Calculated properties

NTi3 (P6322) | MACE-MPA-0 (machine-learned potential) | energy of formation -0.99 eV per atom